Mn$_2$Co$_2$Ni$_2$InGa (P$\bar{4}$m2); r2SCAN; nearest neighbours (Co–Ga) 2.49 Å; nearest neighbours (Mn–Co) 2.49 Å; nearest neighbours (Mn–Ni) 2.49 Å; nearest neighbours (Ni–In) 2.60 Å